Relaxed structures from a DFT study of Ti on In's site in InAlP2 (P-4m2)

They can include metastable forms and reference structures, such as a clean host or a free molecule. Learned potentials proposed many of the starting structures, and made any amorphous part.

A periodic cell (Al12In11P24Ti, charge +1), relaxed in r2SCAN:
48
Lattice="-4.0164 -8.0328 -5.6938 4.0164 -8.0328 5.6938 -8.0328 4.0164 5.6938" pbc="T T T"
Al -6.059 -6.043 -2.842
P -2.011 -12.036 -1.556
P -6.03 -8.042 -1.557
P -6.053 -4.028 -1.563
P -2.042 -4.04 -1.566
P -2.015 -8.04 -1.542
In -4.015 -12.034 0.005
In -4.029 -8.038 0.014
In -8.052 -4.024 0.02
In -4.044 -4.028 0.004
Ti -0.009 -0.001 0.01
P -0.017 -14.144 1.487
P -8.035 -2.002 1.541
P -4.022 -2.013 1.543
P 0.001 -1.928 1.478
P -4.022 -10.045 1.575
P 0.007 -10.049 1.564
P -8.027 -6.034 1.55
P -4.005 -6.028 1.556
P 0.024 -6.02 1.556
Al -6.042 -10.019 2.847
Al -10.022 -6.008 2.842
Al -6.012 -6.02 2.841
Al -1.99 -6.011 2.839
Al -10.033 -2.035 2.838
Al -6.029 -2.017 2.839
Al -2.023 -2 2.836
Al -2.006 -10.045 2.852
P -6 -8.025 4.138
P -1.968 -8.025 4.124
P -6.021 -4.017 4.132
P -1.988 -4.004 4.127
P -6.026 -0.006 4.127
P -6.146 -12.044 4.201
P 2.118 -8.037 4.195
In -8.013 -8.026 5.664
In -3.981 -8.032 5.682
In 0.012 -8.027 5.719
In -8.02 -4.02 5.69
In -4.007 -4.005 5.673
In -8.042 -0.013 5.655
In -4.022 0.002 5.686
P -4.015 -6.019 7.225
P -4.009 -2.002 7.232
P -0.021 -6.006 7.254
Al -6.004 -6.055 8.53
Al -2.039 -6.037 8.539
Al -5.993 -1.985 8.536

A periodic cell (Al12In11P24Ti, charge -1, atomic moments summing to 1.5 μB), relaxed in r2SCAN:
48
Lattice="-4.0164 -8.0328 -5.6938 4.0164 -8.0328 5.6938 -8.0328 4.0164 5.6938" pbc="T T T"
Ti -4.012 -8.036 -5.686
Al -6.006 -6.02 -2.854
Al -2.028 -10.05 -2.847
Al -2.028 -6.019 -2.843
P -1.999 -12.062 -1.56
P -6.035 -8.031 -1.55
P -2.008 -4.01 -1.553
P -1.996 -8.037 -1.547
P -6.036 -4.016 -1.549
In -4.002 -12.059 -0.004
In 0.006 -12.095 0.018
In -4.016 -8.029 -0.008
In 0.006 -8.035 0.008
In -8.08 -4.011 -0.024
In -4.02 -4.002 -0.003
In 0.002 -3.974 0.019
P 0 -14.118 1.536
P 0.002 -10.051 1.545
P -4.009 -10.04 1.543
P -4.019 -6.018 1.549
P 0.002 -6.017 1.546
P 0 -1.951 1.538
P -8.043 -6.016 1.551
P -8.045 -2.008 1.553
P -4.016 -2.001 1.559
Al -6.02 -10.06 2.841
Al -2.001 -10.046 2.842
Al 2.007 -10.027 2.849
Al -6.034 -6.028 2.842
Al -2.002 -6.026 2.842
Al -6.033 -2.002 2.84
Al -1.991 -2.009 2.843
P -6.09 -12.048 4.143
P -6.025 -8.04 4.125
P -1.998 -8.036 4.13
P 2.077 -8.036 4.15
P -6.024 -4.016 4.133
P -2.005 -4.019 4.14
P -6.033 0.009 4.125
In -4.012 -8.042 5.68
In 0.046 -8.037 5.665
In -4.015 -4.018 5.694
In -4.029 0.011 5.688
P -4.018 -6.037 7.23
P 0.008 -6.034 7.24
P -4.014 -1.998 7.231
Al -2.005 -6.006 8.53
Al -6.023 -2.029 8.54

A periodic cell (Al12In11P24Ti, charge -3), relaxed in r2SCAN:
48
Lattice="-4.0164 -8.0328 -5.6938 4.0164 -8.0328 5.6938 -8.0328 4.0164 5.6938" pbc="T T T"
Ti -4.019 -8.038 -5.679
Al -5.982 -6.044 -2.855
Al -2.02 -10.031 -2.826
Al -2.02 -6.027 -2.822
P -1.989 -12.074 -1.575
P -5.986 -4.017 -1.566
P -1.968 -3.988 -1.554
P -6.028 -8.034 -1.532
P -1.995 -8.033 -1.517
In -8.091 -4 -0.092
In -4.014 -8.043 0.017
In 0.013 -8.039 0.03
In -3.984 -3.998 -0.014
In -0.014 -12.128 0.078
In 0.015 -3.939 0.082
P -8.056 -5.997 1.539
P -8.057 -2.02 1.548
P 0.023 -14.219 1.556
P -4.013 -10.064 1.56
P 0.014 -10.028 1.566
P -4.022 -6.016 1.553
P 0.009 -6.038 1.562
P -4.007 -1.99 1.557
P 0.022 -1.857 1.564
Al -6.053 -10.068 2.838
Al -1.994 -10.039 2.84
Al -6.053 -6.032 2.831
Al -2.005 -6.048 2.84
Al -6.039 -1.996 2.817
Al -1.979 -1.984 2.832
P -6.169 -12.052 4.129
P -6.071 -8.046 4.112
P -2.048 -8.043 4.14
P -6.04 -4.015 4.112
P -1.996 -4.025 4.112
P -6.049 0.011 4.111
P 2.144 -8.029 4.167
In 0.048 -8.026 5.629
In -4.063 -8.052 5.673
In -4.018 -4.017 5.658
In 0.023 -4.038 5.676
In -4.045 0.023 5.679
P -4.02 -6.027 7.207
P -4.029 -2.003 7.208
P 0.018 -6.035 7.256
Al -2.019 -6.006 8.519
Al -6.01 -2.045 8.549
Al -5.995 -5.986 8.553

A periodic cell (Al12In11P24Ti, charge -3, atomic moments summing to 1.5 μB), relaxed in r2SCAN:
48
Lattice="-4.0164 -8.0328 -5.6938 4.0164 -8.0328 5.6938 -8.0328 4.0164 5.6938" pbc="T T T"
Ti -4.008 -8.036 -5.68
Al -2.025 -10.042 -2.822
Al -5.991 -6.027 -2.844
Al -2.02 -6.013 -2.823
P -1.985 -12.077 -1.562
P -6.039 -8.03 -1.535
P -1.991 -8.028 -1.527
P -6.029 -4.01 -1.543
P -1.994 -3.99 -1.545
In 0.001 -12.122 0.042
In -4.016 -8.035 0.004
In 0.012 -8.034 0.023
In -8.111 -4.009 -0.049
In -4.01 -3.995 0.002
In 0.004 -3.945 0.045
P -4.006 -10.053 1.547
P 0.004 -10.052 1.548
P 0.003 -6.014 1.549
P -8.058 -2.014 1.548
P 0.017 -14.147 1.566
P -8.06 -6.007 1.552
P -4.02 -6.017 1.558
P -4.007 -1.989 1.569
P 0.014 -1.919 1.568
Al -6.036 -10.07 2.826
Al -2 -10.047 2.842
Al -6.05 -6.028 2.833
Al -2.003 -6.033 2.843
Al -6.042 -1.999 2.826
Al -1.979 -1.998 2.849
P -6.122 -12.053 4.112
P -6.052 -8.048 4.108
P -2.002 -8.04 4.134
P 2.111 -8.041 4.138
P -6.034 -4.016 4.118
P -2.001 -4.025 4.134
P -6.051 0.015 4.11
In 0.07 -8.033 5.649
In -4.032 -8.053 5.663
In -4.02 -4.019 5.675
In 0.023 -4.036 5.685
In -4.049 0.022 5.682
P -4.02 -6.041 7.208
P 0.026 -6.039 7.246
P -4.024 -1.997 7.214
Al -6.009 -6.003 8.535
Al -2.008 -6.005 8.509
Al -6.016 -2.043 8.539

A periodic cell (Al12In11P24Ti, charge -2, atomic moments summing to 1.7 μB), relaxed in r2SCAN:
48
Lattice="-4.0164 -8.0328 -5.6938 4.0164 -8.0328 5.6938 -8.0328 4.0164 5.6938" pbc="T T T"
Ti -4.011 -8.031 -5.686
Al -2.03 -10.039 -2.833
Al -5.991 -6.018 -2.848
Al -2.028 -6.009 -2.833
P -1.99 -12.066 -1.561
P -6.035 -8.026 -1.541
P -1.996 -8.025 -1.536
P -6.03 -4.007 -1.545
P -1.998 -3.992 -1.547
In -3.994 -12.059 -0.006
In 0.003 -12.105 0.032
In -4.016 -8.027 0.001
In 0.007 -8.028 0.017
In -8.096 -4.004 -0.039
In -4.012 -3.995 0
In 0.002 -3.95 0.035
P -4.006 -10.042 1.546
P 0.004 -10.046 1.546
P 0.001 -6.011 1.548
P 0.011 -14.13 1.551
P -8.054 -6.005 1.552
P -4.02 -6.013 1.555
P -8.053 -2.006 1.55
P -4.009 -1.991 1.564
P 0.007 -1.926 1.555
Al -6.03 -10.064 2.832
Al -1.999 -10.042 2.841
Al -6.043 -6.023 2.838
Al -2.003 -6.025 2.843
Al -6.037 -1.994 2.831
Al -1.981 -1.999 2.847
P -6.105 -12.047 4.125
P -6.038 -8.041 4.117
P -2 -8.034 4.132
P 2.092 -8.033 4.143
P -6.031 -4.009 4.125
P -2.001 -4.019 4.138
P -6.043 0.017 4.12
In -4.022 -8.042 5.672
In 0.059 -8.03 5.657
In -4.018 -4.015 5.682
In -4.038 0.021 5.686
P -4.018 -6.032 7.218
P 0.023 -6.032 7.244
P -4.021 -1.996 7.221
Al -6.015 -5.999 8.539
Al -2.003 -5.999 8.518
Al -6.02 -2.034 8.54

A periodic cell (Al12In11P24Ti, atomic moments summing to 0.8 μB), relaxed in r2SCAN:
48
Lattice="-4.0164 -8.0328 -5.6938 4.0164 -8.0328 5.6938 -8.0328 4.0164 5.6938" pbc="T T T"
Al -6.024 -6.029 -2.852
P -1.994 -12.054 -1.565
P -6.027 -8.035 -1.556
P -2 -8.035 -1.551
P -6.057 -4.02 -1.558
P -2.024 -4.022 -1.561
In -4 -12.047 -0.011
In -4.015 -8.032 -0.004
In -8.083 -4.018 -0.008
In -4.036 -4.015 -0.006
P 0 -14.132 1.524
P 0.013 -10.062 1.537
P -4.004 -10.045 1.546
P -8.034 -6.025 1.544
P -4.006 -6.023 1.548
P 0.016 -6.008 1.537
P -8.037 -2.005 1.538
P -4.012 -2.008 1.546
P 0.002 -1.938 1.525
Al -6.02 -10.04 2.826
Al -1.993 -10.049 2.835
Al -10.036 -6.023 2.843
Al -6.019 -6.022 2.834
Al -1.988 -6.019 2.834
Al -10.041 -2.014 2.842
Al -6.028 -2.007 2.831
Al -2.004 -2.006 2.842
P -6.113 -12.047 4.133
P -6.001 -8.034 4.121
P -1.956 -8.035 4.119
P 2.105 -8.042 4.136
P -6.019 -4.015 4.125
P -1.995 -4.014 4.13
P -6.03 0.003 4.12
In -8.009 -8.07 5.675
In -3.979 -8.041 5.666
In 0.058 -8.033 5.687
In -8.02 -4.018 5.689
In -4.009 -4.014 5.677
In -8.035 0.033 5.675
In -4.023 0.009 5.678
Ti -8.027 4.011 5.69
P -4.009 -6.035 7.212
P 0.007 -6.019 7.235
P -4.005 -1.998 7.218
Al -6.009 -6.038 8.521
Al -2.012 -6.024 8.517
Al -6.004 -2.009 8.522

A periodic cell (Al24In23P48Ti, charge +1), relaxed in r2SCAN:
96
Lattice="0 8.0328 11.3876 8.0328 -12.0491 0 8.0328 12.0491 0" pbc="T T T"
In 4.022 -4.023 0.001
In 12.04 -4.023 0
In 4.002 0.002 0.018
In 8.031 0.005 0.008
In 12.06 0 0.019
In 4.022 4.023 0.003
In 8.031 4.037 0.002
In 12.043 4.024 0.003
Ti 8.026 12.047 0.013
P 8.032 -10.156 1.502
P 8.032 -6.061 1.542
P 4.016 -2.012 1.547
P 8.03 -2.019 1.542
P 12.043 -2.014 1.548
P 8.029 6.062 1.55
P 8.028 10.149 1.496
P 4.018 2.013 1.552
P 8.032 2.024 1.553
P 12.046 2.014 1.551
P 4.014 6.024 1.553
P 12.046 6.024 1.554
Al 6.022 -6.035 2.841
Al 10.037 -6.036 2.842
Al 6.027 -2.008 2.845
Al 10.03 -2.011 2.845
Al 6.019 6.038 2.848
Al 10.038 6.037 2.848
Al 6.002 10.058 2.848
Al 10.055 10.064 2.848
Al 2.025 1.984 2.854
Al 6.025 2.016 2.856
Al 10.036 2.014 2.856
Al 14.037 1.982 2.852
P 6.024 -4.022 4.13
P 10.041 -4.024 4.132
P 6.022 0 4.139
P 10.04 -0.004 4.14
P 2 4.001 4.131
P 6.022 4.032 4.145
P 10.041 4.03 4.145
P 14.062 4.001 4.128
P 6.03 8.05 4.137
P 10.031 8.053 4.132
P 2.013 -0.004 4.167
P 14.049 -0.009 4.162
In 8.031 -4.014 5.678
In 4.033 -0.003 5.713
In 8.031 0.01 5.686
In 12.03 -0.001 5.711
In 4.008 4.014 5.694
In 8.031 4.021 5.698
In 12.054 4.013 5.692
In 4.012 8.038 5.689
In 8.032 8.037 5.698
In 12.05 8.041 5.682
In 8.029 12.047 5.711
In 8.03 16.054 5.687
P 8.03 -6.024 7.226
P 8.032 -2.009 7.23
P 8.029 2.008 7.242
P 8.028 6.03 7.246
P 12.061 6.038 7.246
P 8.031 14.061 7.247
P 4.013 2.011 7.25
P 12.047 2.012 7.25
P 3.996 6.033 7.252
P 4.002 10.03 7.262
P 8.031 10.036 7.254
P 12.062 10.025 7.262
Al 6.046 -1.994 8.542
Al 10.017 -1.995 8.541
Al 6.024 2.011 8.54
Al 10.034 2.013 8.537
Al 1.982 6.011 8.539
Al 6.015 6.022 8.541
Al 10.041 6.025 8.538
Al 14.074 6.013 8.535
Al 6.018 10.043 8.547
Al 10.042 10.043 8.547
Al 6.022 14.055 8.54
Al 10.037 14.054 8.543
P 6.019 -0.001 9.838
P 10.05 0 9.834
P 2.014 4.016 9.836
P 6.023 4.015 9.834
P 10.041 4.017 9.832
P 14.048 4.02 9.833
P 6.002 8.032 9.838
P 10.061 8.032 9.839
P 6.023 12.052 9.838
P 10.04 12.05 9.839
P 1.882 8.032 9.899
P 14.179 8.033 9.895
In 8.036 -0.024 11.364
In 8.032 4 11.382
In 8.031 16.085 11.362

A periodic cell (Al24In23P48Ti, charge -1, atomic moments summing to 1.5 μB), relaxed in r2SCAN:
96
Lattice="0 8.0328 11.3876 8.0328 -12.0491 0 8.0328 12.0491 0" pbc="T T T"
In 8.038 -8.083 0.032
In 4.007 -4.01 0.002
In 8.033 -4.022 0.008
In 12.057 -4.009 0.002
Ti 16.054 -0.001 0.006
In 4.009 4.007 0
In 8.033 4.021 0.002
In 12.057 4.008 0
In 8.035 8.081 0.033
P 8.034 -10.107 1.543
P 4.015 6.022 1.547
P 12.047 6.022 1.548
P 8.031 10.105 1.544
P 8.032 -6.033 1.551
P 4.006 -2.002 1.551
P 8.032 -2.008 1.554
P 12.057 -2.003 1.552
P 4.008 2 1.551
P 8.032 2.007 1.551
P 12.059 2.001 1.551
P 8.03 6.027 1.55
Al 6.022 -6.024 2.849
Al 10.039 -6.024 2.849
Al 6.013 -2.007 2.842
Al 10.048 -2.007 2.843
Al 1.984 2.011 2.843
Al 6.015 2.006 2.84
Al 10.048 2.006 2.839
Al 14.082 2.011 2.841
Al 6.022 6.021 2.848
Al 10.037 6.021 2.848
Al 6.047 10.034 2.845
Al 10.015 10.036 2.844
P 6.025 -4.014 4.143
P 10.042 -4.014 4.143
P 2.012 -0.001 4.147
P 6.025 0.001 4.141
P 10.041 0.002 4.14
P 14.056 -0.001 4.144
P 2.014 4.018 4.146
P 6.026 4.011 4.143
P 10.041 4.011 4.142
P 14.055 4.019 4.146
P 6.019 8.024 4.149
P 10.045 8.027 4.146
In 8.033 -8.03 5.693
In 8.033 -4.018 5.7
In 4.012 -0.001 5.696
In 8.033 -0.003 5.695
In 12.055 0 5.692
In 4.017 4.019 5.699
In 8.034 4.017 5.697
In 12.05 4.018 5.696
In 4.016 8.028 5.703
In 8.032 8.03 5.692
In 12.049 8.03 5.7
In 8.033 12.048 5.691
P 8.031 -6.03 7.241
P 8.033 -2.005 7.24
P 4.019 2.007 7.249
P 8.031 2.009 7.247
P 12.046 2.008 7.247
P 8.032 6.024 7.25
P 12.045 6.02 7.245
P 4.015 10.045 7.242
P 8.032 10.038 7.245
P 12.05 10.041 7.243
P 8.031 14.055 7.246
P 4.014 6.019 7.252
Al 6.023 -2.029 8.549
Al 10.041 -2.032 8.55
Al 10.039 2.001 8.549
Al 6.02 6.027 8.547
Al 10.041 6.027 8.547
Al 14.054 6.041 8.548
Al 6.02 10.037 8.541
Al 10.042 10.036 8.541
Al 6.023 14.064 8.548
Al 10.039 14.064 8.547
Al 6.024 2 8.552
Al 2.004 6.045 8.553
P 6.034 -0.009 9.839
P 10.035 -0.008 9.835
P 2 4.021 9.837
P 6.026 4.015 9.841
P 10.04 4.015 9.839
P 14.066 4.021 9.839
P 1.938 8.033 9.847
P 6.017 8.034 9.841
P 10.049 8.033 9.843
P 14.12 8.03 9.837
P 6.025 12.048 9.836
P 10.042 12.047 9.835
In 3.964 8.033 11.36
In 8.032 8.032 11.386
In 12.1 8.032 11.362

A periodic cell (Al24In23P48Ti, atomic moments summing to 0.8 μB), relaxed in r2SCAN:
96
Lattice="0 8.0328 11.3876 8.0328 -12.0491 0 8.0328 12.0491 0" pbc="T T T"
In 8.034 -8.091 0.001
In 4.011 -4.014 0
In 8.033 -4.037 0.004
In 12.053 -4.014 0
In 8.032 0.001 0.002
In 8.037 4.036 0.002
In 12.058 4.012 0.001
In 8.036 8.087 0
Ti 8.026 12.049 0.014
P 8.037 -10.135 1.545
P 8.035 -6.065 1.545
P 4.006 -2.004 1.548
P 8.031 -2.019 1.548
P 12.056 -2.005 1.55
P 4.009 2.002 1.548
P 8.031 2.019 1.55
P 12.057 2.002 1.55
P 4.016 6.022 1.546
P 12.048 6.022 1.547
P 8.033 6.06 1.546
P 8.035 10.132 1.54
Al 6.023 -6.033 2.843
Al 10.042 -6.033 2.846
Al 6.017 -2.006 2.84
Al 10.042 -2.007 2.841
Al 6.018 2.008 2.845
Al 10.043 2.008 2.842
Al 14.061 2.001 2.85
Al 6.023 6.031 2.846
Al 10.04 6.03 2.847
Al 6.029 10.044 2.849
Al 2.007 1.997 2.856
Al 10.037 10.045 2.854
P 6.03 -4.018 4.131
P 10.04 -4.018 4.135
P 6.02 0 4.141
P 10.046 0 4.139
P 2.01 4.009 4.142
P 6.029 4.02 4.14
P 10.038 4.017 4.14
P 14.058 4.01 4.14
P 6.027 8.036 4.145
P 10.041 8.036 4.146
P 2.012 -0.005 4.161
P 14.054 -0.004 4.152
In 8.033 -4.018 5.689
In 4.02 -0.003 5.705
In 8.033 0.006 5.684
In 12.048 -0.001 5.699
In 4.018 4.018 5.694
In 8.033 4.022 5.701
In 12.049 4.02 5.691
In 4.014 8.029 5.691
In 8.034 8.032 5.698
In 12.056 8.03 5.688
In 8.03 12.043 5.705
In 8.032 16.058 5.688
P 8.032 -6.034 7.23
P 8.036 -2.001 7.227
P 4.018 2.011 7.247
P 8.034 2.007 7.245
P 12.048 2.011 7.245
P 4.007 6.024 7.247
P 12.053 6.027 7.244
P 4.008 10.036 7.244
P 12.059 10.03 7.244
P 8.03 14.056 7.246
P 8.031 6.03 7.256
P 8.035 10.032 7.256
Al 6.037 -2.015 8.536
Al 10.032 -2.019 8.539
Al 6.026 2.005 8.543
Al 10.04 2.005 8.544
Al 1.996 6.028 8.54
Al 6.015 6.022 8.545
Al 10.046 6.025 8.546
Al 14.065 6.03 8.537
Al 6.017 10.039 8.541
Al 10.051 10.041 8.543
Al 6.022 14.058 8.544
Al 10.039 14.057 8.541
P 6.029 -0.008 9.832
P 10.038 -0.009 9.833
P 2.007 4.018 9.833
P 6.024 4.012 9.84
P 10.043 4.013 9.839
P 14.062 4.023 9.834
P 6.004 8.032 9.841
P 10.063 8.034 9.843
P 14.164 8.033 9.848
P 6.027 12.048 9.837
P 10.048 12.05 9.838
P 1.899 8.03 9.853
In 3.964 8.032 11.377
In 12.102 8.031 11.379
In 4.015 12.044 11.386

A periodic cell (Al12In11P24Ti, charge +1), relaxed in HSE06:
48
Lattice="-4.0164 -8.0328 -5.6938 4.0164 -8.0328 5.6938 -8.0328 4.0164 5.6938" pbc="T T T"
Al -6.057 -6.046 -2.853
P -2.017 -12.03 -1.559
P -6.063 -4.033 -1.563
P -2.035 -4.045 -1.564
P -6.021 -8.033 -1.544
P -2.01 -8.043 -1.542
In -4.019 -12.035 0
In -4.018 -8.038 0.016
In 0.005 -8.035 0.009
In -8.065 -4.019 0.012
In -4.044 -4.029 -0.009
Ti -0.009 -0.003 0.009
P -0.013 -14.164 1.477
P -8.021 -6.029 1.54
P -4.006 -6.023 1.548
P -8.031 -2.003 1.537
P -4.024 -2.02 1.534
P -0.003 -1.91 1.474
P 0.016 -10.063 1.559
P -4.028 -10.049 1.571
P 0.023 -6.005 1.552
Al -2.005 -10.047 2.849
Al -10.022 -6.006 2.831
Al -6.011 -6.018 2.846
Al -1.992 -6.02 2.843
Al -10.032 -2.04 2.834
Al -6.026 -2.014 2.843
Al -2.026 -1.986 2.834
Al -6.043 -10.022 2.858
P -6.007 -8.023 4.149
P -1.956 -8.033 4.14
P -6.03 -4.014 4.144
P -1.989 -3.999 4.118
P -6.027 -0.006 4.14
P -6.164 -12.048 4.207
P 2.135 -8.032 4.2
In -8.025 -8.042 5.664
In -3.982 -8.03 5.681
In 0.031 -8.026 5.722
In -4.005 -4.009 5.667
In -8.043 0.005 5.658
In -4.019 -0.002 5.689
P -4.017 -6.016 7.221
P -0.029 -6.004 7.25
P -4.006 -2.012 7.23
Al -6 -6.051 8.541
Al -2.044 -6.039 8.546
Al -5.992 -1.984 8.538

A periodic cell (Al12In11P24Ti, net moment 1 μB), relaxed in HSE06:
48
Lattice="-4.0164 -8.0328 -5.6938 4.0164 -8.0328 5.6938 -8.0328 4.0164 5.6938" pbc="T T T"
Al -6.025 -6.025 -2.855
P -1.994 -12.054 -1.56
P -6.025 -8.031 -1.556
P -1.997 -8.036 -1.556
P -2.014 -4.018 -1.556
P -6.051 -4.019 -1.549
In -3.999 -12.05 -0.007
In -4.01 -8.03 -0.01
Ti -12.046 -4.018 0.001
In -8.087 -4.014 -0.018
In -4.027 -4.015 -0.008
P 0.002 -14.137 1.531
P 0.011 -10.074 1.529
P -4.007 -10.038 1.537
P -8.031 -6.02 1.533
P -4.007 -6.024 1.541
P 0.017 -5.999 1.527
P -8.034 -2.006 1.532
P -4.012 -2.003 1.536
P 0.003 -1.93 1.529
Al -6.02 -10.045 2.831
Al -1.996 -10.05 2.836
Al -10.035 -6.026 2.839
Al -6.02 -6.023 2.836
Al -1.988 -6.022 2.834
Al -10.039 -2.01 2.841
Al -6.025 -2.006 2.834
Al -2.003 -2.007 2.84
P -6.121 -12.048 4.137
P -6.011 -8.037 4.127
P -1.963 -8.036 4.13
P 2.116 -8.04 4.131
P -6.026 -4.014 4.135
P -1.992 -4.016 4.135
P -6.03 0.006 4.128
In -8.015 -8.084 5.681
In -3.989 -8.038 5.667
In 0.069 -8.036 5.671
In -8.027 -4.02 5.696
In -4.008 -4.017 5.675
In -8.035 0.047 5.681
In -4.02 0.005 5.679
P -4.009 -6.032 7.214
P 0.005 -6.033 7.225
P -4.007 -2.005 7.218
Al -6.012 -6.035 8.522
Al -2.009 -6.021 8.521
Al -6.007 -2.009 8.525

A periodic cell (Al12In11P24Ti, charge -1, net moment 2 μB), relaxed in HSE06:
48
Lattice="-4.0164 -8.0328 -5.6938 4.0164 -8.0328 5.6938 -8.0328 4.0164 5.6938" pbc="T T T"
Ti -4.015 -8.035 -5.689
Al -6.006 -6.011 -2.852
Al -2.027 -10.058 -2.847
Al -2.027 -6.005 -2.847
P -6.025 -8.031 -1.555
P -2.003 -8.031 -1.562
P -1.988 -12.066 -1.55
P -6.037 -4.006 -1.538
P -1.994 -4.003 -1.54
In 0.003 -12.109 0.028
In -4.009 -8.028 -0.013
In -0.01 -8.036 0.005
In -8.086 -4.011 -0.032
In -4.012 -4.006 -0.006
In 0 -3.958 0.031
P -0.001 -10.058 1.53
P -4.011 -10.039 1.532
P -8.042 -6.015 1.542
P -4.017 -6.021 1.544
P 0 -6.012 1.529
P -8.04 -2.012 1.547
P -4.014 -1.999 1.545
P 0 -14.114 1.553
P 0 -1.951 1.555
Al -6.018 -10.06 2.843
Al -2.003 -10.043 2.838
Al 2.001 -10.028 2.845
Al -6.032 -6.028 2.842
Al -2 -6.03 2.843
Al 2.001 -6.048 2.848
Al -6.028 -2.001 2.84
Al -1.991 -2.018 2.844
P -6.083 -12.048 4.133
P -6.034 -8.038 4.136
P -2.005 -8.037 4.144
P 2.069 -8.039 4.133
P -6.033 -4.015 4.141
P -6.035 0.006 4.141
P -2.01 -4.026 4.152
In -4.021 -8.038 5.687
In 0.055 -8.036 5.653
In -4.02 -4.02 5.696
In 0.018 -4.029 5.688
In -4.019 0.006 5.687
P -4.015 -6.032 7.237
P 0.011 -6.041 7.23
P -4.019 -2.004 7.233
Al -1.995 -6.008 8.536

A periodic cell (Al12In11P24Ti, charge -3), relaxed in HSE06:
48
Lattice="-4.0164 -8.0328 -5.6938 4.0164 -8.0328 5.6938 -8.0328 4.0164 5.6938" pbc="T T T"
Al -5.98 -6.043 -2.861
Al -2.013 -10.033 -2.834
Al -2.01 -6.023 -2.832
P -1.994 -12.06 -1.562
P -6.022 -4.023 -1.555
P -6.032 -8.034 -1.535
P -1.994 -8.029 -1.523
P -1.97 -3.993 -1.544
In -8.112 -3.999 -0.078
In -4.015 -8.041 0.009
In 0.011 -8.043 0.025
In -3.997 -3.993 -0.017
Ti -0.002 -0.026 0.021
In -0.02 -12.135 0.063
In 0.015 -3.939 0.067
P -4.007 -10.059 1.549
P -8.05 -5.993 1.529
P -4.019 -6.012 1.542
P 0.001 -6.021 1.544
P -8.046 -2.018 1.539
P -4.011 -1.989 1.548
P 0.028 -14.202 1.551
P 0.017 -10.055 1.557
P 0.024 -1.895 1.562
Al -6.047 -10.063 2.835
Al -1.994 -10.042 2.846
Al -6.05 -6.032 2.831
Al -2.006 -6.042 2.844
Al -6.036 -1.994 2.824
Al -1.981 -1.991 2.828
P -6.159 -12.046 4.125
P -6.069 -8.044 4.124
P -6.039 -4.015 4.12
P -1.997 -4.022 4.126
P -6.051 0.012 4.125
P -2.018 -8.041 4.156
P 2.131 -8.014 4.159
In 0.069 -8.028 5.639
In -4.055 -8.047 5.675
In -4.018 -4.021 5.664
In 0.02 -4.04 5.684
In -4.043 0.019 5.685
P -4.027 -6.028 7.215
P 0.019 -6.042 7.249
P -4.029 -2.01 7.208
Al -2.018 -6.005 8.525
Al -6.017 -2.026 8.546
Al -6.004 -5.982 8.565

A periodic cell (Al12In11P24Ti, charge -2, net moment 3 μB), relaxed in HSE06:
48
Lattice="-4.0164 -8.0328 -5.6938 4.0164 -8.0328 5.6938 -8.0328 4.0164 5.6938" pbc="T T T"
Ti -4.01 -8.029 -5.684
Al -2.024 -10.048 -2.839
Al -5.997 -6.01 -2.85
Al -2.024 -6.002 -2.839
P -1.987 -12.065 -1.551
P -2.002 -8.025 -1.55
P -6.027 -8.024 -1.547
P -6.036 -4.003 -1.534
P -1.99 -3.993 -1.54
In -3.996 -12.061 -0.005
In 0.002 -12.114 0.033
In -4.011 -8.025 -0.005
In -0.005 -8.03 0.012
In -8.101 -4.003 -0.042
In -4.009 -3.995 -0.005
In 0.001 -3.94 0.038
P 0 -10.056 1.531
P -4.005 -10.038 1.536
P -8.047 -6.005 1.539
P -4.018 -6.012 1.547
P 0 -6.003 1.531
P -8.044 -2.008 1.544
P 0.009 -14.118 1.562
P -4.011 -1.989 1.551
P 0.006 -1.934 1.567
Al -6.022 -10.061 2.837
Al -1.999 -10.039 2.843
Al 2.006 -10.017 2.847
Al -6.039 -6.023 2.839
Al -2.001 -6.027 2.843
Al 2.005 -6.048 2.847
Al -6.032 -1.993 2.836
Al -1.986 -2.006 2.847
P -6.097 -12.047 4.118
P -6.04 -8.037 4.13
P -2.002 -8.033 4.147
P 2.086 -8.033 4.131
P -6.035 -4.009 4.135
P -2.007 -4.023 4.147
P -6.042 0.016 4.136
In 0.067 -8.032 5.649
In -4.025 -8.037 5.68
In -4.02 -4.016 5.688
In -4.029 0.014 5.686
P -4.02 -6.028 7.228
P 0.018 -6.042 7.232
P -4.021 -2.001 7.227
Al -1.999 -6.001 8.524

A periodic cell (Al12In11P24Ti, charge -3, net moment 2 μB), relaxed in HSE06:
48
Lattice="-4.0164 -8.0328 -5.6938 4.0164 -8.0328 5.6938 -8.0328 4.0164 5.6938" pbc="T T T"
Ti -4.007 -8.036 -5.682
Al -2.021 -10.052 -2.829
Al -5.995 -6.015 -2.848
Al -2.023 -6.005 -2.831
P -1.985 -12.076 -1.549
P -6.03 -8.027 -1.547
P -2 -8.028 -1.545
P -6.04 -4.008 -1.532
P -1.989 -3.993 -1.536
In 0.003 -12.126 0.036
In -4.014 -8.031 -0.003
In 0.001 -8.034 0.013
In -8.114 -4.007 -0.046
In -4.011 -4 -0.001
In 0.001 -3.938 0.045
P 0.002 -10.062 1.531
P -4.003 -10.042 1.54
P -8.053 -6.007 1.541
P 0.002 -6.006 1.534
P -8.052 -2.012 1.545
P 0.013 -14.129 1.572
P -4.019 -6.019 1.552
P -4.009 -1.993 1.556
P 0.012 -1.933 1.58
Al -6.028 -10.067 2.829
Al -1.998 -10.047 2.843
Al 2.008 -10.023 2.846
Al 2.008 -6.055 2.847
Al -6.045 -6.029 2.836
Al -2.001 -6.033 2.843
Al -6.036 -1.994 2.831
Al -1.983 -2.008 2.849
P -6.105 -12.053 4.102
P -6.043 -8.046 4.123
P -2.001 -8.04 4.143
P 2.094 -8.04 4.125
P -6.035 -4.013 4.125
P -2.006 -4.029 4.143
P -6.049 0.014 4.13
In 0.073 -8.037 5.645
In -4.027 -8.044 5.674
In -4.021 -4.023 5.683
In 0.019 -4.033 5.69
In -4.035 0.013 5.684
P -4.024 -6.035 7.224
P 0.023 -6.048 7.234
P -4.026 -2.008 7.221
Al -2.001 -6.008 8.516
